Simulation summary

At the r2SCAN level, tetragonal Cs₄RhO₄ in I4/m, no. 87 shows a weight fraction released as O₂ in the first step of 4.6 %.